Computed values

1. the reaction MoO2Br2(g) + 3 CH3OH(g) → Mo(s) + 3 HCHO(g) + 2 HBr(g) + 2 H2O(g): rev-vdW-DF2 (remark: this method missed its lab check, putting depositions too far uphill) reaction energy (electronic) 4.12 eV, Gibbs reaction energy at 200 °C, all gases at 1 bar each 1.74 eV, Gibbs reaction energy at 300 °C, all gases at 1 bar each 1.34 eV, Gibbs reaction energy at 400 °C, all gases at 1 bar each 0.94 eV